Computed values

compound	space group	method	nearest neighbours (Si–Si) [Å]	nearest neighbours (Pd–Si) [Å]	nearest neighbours (Ca–Pd) [Å]	nearest neighbours (Ca–Si) [Å]
Ca₅Pd₆Si₆	Im3̄m, cubic	DFT (r2SCAN)	2.48	2.50	3.07	3.10